{"formula": "BaMnSi3O9", "sg": "P-6c2", "xc": "r2SCAN+U", "electron effective mass [m0]": 48.00}
{"formula": "Zr5Ga3O", "sg": "#193", "xc": "r2SCAN", "volume [A^3/atom]": 18}
{"formula": "Ag2Au6Zn", "sg": "P42/mnm", "xc": "r2SCAN", "calculated band-gap energy (incl. SOC) [eV]": 0.00}
{"formula": "SrYCuTeS2", "sg": "#63", "xc": "HSE06", "calculated bandgap energy [eV]": 1.5}
{"formula": "YMgRh2Si2", "sg": "#164", "xc": "r2SCAN", "shortest Rh–Si bond length [angstrom]": 2.46, "shortest Mg–Rh bond length [angstrom]": 2.60, "shortest Y–Si bond length [angstrom]": 3.03}
{"formula": "MnCo2PtN", "sg": "#123", "xc": "r2SCAN", "absorptive part of the interband relative permittivity at 0.5 eV": 28, "absorptive part of the interband relative permittivity at 0.75 eV": 32, "absorptive part of the interband relative permittivity at 1 eV": 35, "absorptive part of the interband relative permittivity at 1.25 eV": 29, "absorptive part of the interband relative permittivity at 1.5 eV": 24, "absorptive part of the interband relative permittivity at 2 eV": 20}
{"formula": "LaAgSe2", "sg": "#113", "xc": "r2SCAN+rVV10", "main component V_zz of the EFG tensor at Ag [×10²¹ V/m²]": 6.23, "asymmetry parameter of the electric field gradient at Ag": 0.00, "main component V_zz of the EFG tensor at La [×10²¹ V/m²]": 3.61, "asymmetry parameter of the electric field gradient at La": 0.21, "modulus of the lanthanum nuclear quadrupole coupling e²Qq/h [MHz]": 18.0, "highest ν_NQR(La) [MHz]": 3.84}
{"formula": "Ni5Pd2Pt5", "sg": "#12", "xc": "r2SCAN", "size of the spin moment per nickel atom with spin-orbit interaction included [μ_B]": 0.98, "size of the spin moment per palladium atom with spin-orbit interaction included [μ_B]": 0.25, "size of the spin moment per platinum atom with spin-orbit interaction included [μ_B]": 0.37, "net spin moment with SOC [μB per formula unit]": 6.80}